{"compound": "O-deficient site (V_O) with 2 F added, close to the a-HfO2/a-SiO2 interface", "system": "0.8 Å into the amorphous SiO2 from interface 1", "method": "HISS", "remark": "one site in one model; shallow levels aren't counted", "stable charge state q for any EF in the a-HfO2 gap [e]": 0.00}